Simulation summary

GdNiAs [P6_3/mmc]; HSE06; magnetization M 2.4 μB/atom
vanadium [Fddd]; TM; density of electronic states g(E) within roughly 0.2 eV on either side of the Fermi level 1.355 states/eV per atom; avg. Fermi velocity vF 3.720 10⁵ m/s
CoPtCu [P4/nmm]; EAM (force field); volume 12 Å^3/atom
ordered In0.5Al0.5P0.5Sb0.5 [R3m]; LDA; formation energy from the elements -0.2 eV atom⁻¹
Ga2CS [I-42d], using the Al2CS cell parameters; HSE06; theoretical direct gap Eg,dir 2.482 eV
Ga4Al2As5Sb [P3m1]; HSE06; c13 29.40 GPa; c33 154.9 GPa; c44 34.74 GPa; isotropic Poisson ratio (VRH) 0.242; hardness (Vickers, empirical estimate) 6.429 GPa; longitudinal sound velocity vl (polycrystalline) 5.114 km s⁻¹
BaSrPCl [R3m]; GLLB-SC (remark: doubtful); harmonic mean of the directional hole effective masses 1.256 mₑ
Sc2GeSe [P6_3/mmc]; r²SCAN; volume 21 Å^3/atom
CsK3AuCl3 [Pm-3m]; r²SCAN; CBM effective mass 0.64 mₑ
Ni2TaAl3 [Cmmm], using the Ti2TaAl3 cell parameters; PBEsol; density of electronic states g(E) within roughly 0.2 eV on either side of the Fermi level 0.622 states/eV per atom
CaTiB4 [P6/mmm]; optB88-vdW; formation energy from the elements -0.6 eV atom⁻¹
RbHgAlF6 [P312], using the RbHgGaF6 cell parameters; PBEsol (remark: without LO-TO splitting); highest phonon wavenumber at q = 0 (without LO–TO splitting) 530 cm⁻¹
HgBe3S2Se2 [Pmm2], +1.6% equibiaxial strain in (001); LDA; strain-induced change in total energy 3.063 meV per atom; average in-plane stress (tensile positive) 1.765 GPa
NaAgO2 [C2/m]; PBEsol; volume 13 Å^3/atom
CuAgSn2N2O2 [Pm], on the lattice of CuAgGe2N2O2; r²SCAN (remark: without LO-TO splitting); highest phonon wavenumber at q = 0 (without LO–TO splitting) 802 cm⁻¹
MnCoPtNi [Pmmm], -0.75% equibiaxial strain in (001); LDA; density of electronic states g(E) within roughly 0.2 eV on either side of the Fermi level 1.445 states/eV per atom; avg. Fermi velocity vF 2.343 10⁵ m/s; DOS spin polarization near EF 4.84 %; maximum local spin moment 3.110 Bohr magnetons